Simulation summary

compound; case; theory; remark; log10 of the forward rate constant in s⁻¹ at 200 °C; log10 of the forward rate constant in s⁻¹ at 300 °C; log10 of the forward rate constant in s⁻¹ at 400 °C; log10 kb (s⁻¹ per site, unit coverages) at 300 °C
reaction AlH2(N(CH3)3)* → AlH(N(CH3)3)* + H* on Al/Cu-terminated η2-CuAl(001) (axes b < c < a); -; harmonic transition-state theory on rev-vdW-DF2; this method missed its lab check on barriers; 6.9; 8.1; 8.9; 9.0
reaction Rh(acac)* → Rh* + acac* on Rh(100); acac: acetylacetonate; harmonic transition-state theory on r2SCAN+rVV10//rev-vdW-DF2; "the same calculation in rev-vdW-DF2 missed its lab check on barriers; the barrier may be too low, as DFT didn't follow the whole path"; 4.2; 5.8; 6.9; 7.0